Computed values

Ag3CuSe2 (space group R32) by r²SCAN -> formation energy -0.11 eV per atom
Zr2BiSb3 (space group Fmm2) by MS1 (remark: doubtful: it includes the strain energy of another functional's geometry) -> formation energy -0.53 eV per atom
trigonal Mn2Rh3As (space group P-3m1, No. 164) by TM -> formation energy -0.34 eV per atom
tetragonal MgLi2SnS4 (space group P-42m, No. 111) by SOGGA -> formation energy -1.00 eV per atom
rhombohedral tetraarsenic trisulfide (space group R-3m, No. 166) by rev-vdW-DF2 (remark: doubtful: it relaxed to a cell whose proportions differ from the given one's by over 8%) -> formation energy -0.14 eV per atom
tetragonal SrCaMo2O8 (space group I-4, No. 82) by r²SCAN -> formation energy -2.80 eV per atom
AuCu2Al (space group P4/mmm) by MACE-MPA-0 (machine-learned potential) -> formation energy -0.22 eV per atom
monoclinic Ca2HfSe4 (space group P2_1/m, No. 11) by PET-OMat-S (machine-learned potential) -> formation energy -1.56 eV per atom
orthorhombic C10H6As4Se4 (space group Fmmm, No. 69) by DFT-LDA (remark: doubtful: it includes the strain energy of another functional's geometry) -> formation energy 0.39 eV per atom
rhombohedral PbGe8C (space group R3m, No. 160) by DFT-LDA (remark: doubtful: it includes the strain energy of another functional's geometry) -> formation energy 0.40 eV per atom
CoPd2Ni2 (space group I4mm) by HSE (remark: doubtful: it includes the strain energy of another functional's geometry) -> formation energy -0.14 eV per atom
orthorhombic TiWMoCo5 (space group Amm2, No. 38) by r²SCAN (remark: doubtful) -> formation energy 0.07 eV per atom
monoclinic vanadium(IV) oxide (space group P2_1/c, No. 14) by DFT-LDA (remark: doubtful: it includes the strain energy of another functional's geometry) -> formation energy -2.64 eV per atom; vs experiment: formation enthalpy -342 kcal/mol for V2O4 (298 K)
LiO (space group F-43m) by MACE-MPA-0 (machine-learned potential) -> formation energy -1.00 eV per atom; vs experiment: Li2O2 (P63/mmc): formation enthalpy -151.7 kcal/mol (298 K)
rhombohedral CdBe3Se2Te2 (space group R3m, No. 160) by HSE -> formation energy -0.62 eV per atom
cubic YTiCl6 (space group Fm-3m, No. 225) by SCAN+rVV10 (remark: doubtful: it includes the strain energy of another functional's geometry) -> formation energy -2.15 eV per atom